DFT results

Q: What does PBEsol give for InSc3O6 [Cm]?
A: The mean distance from the Sc site to its first shell of neighbours is 2.115 Å.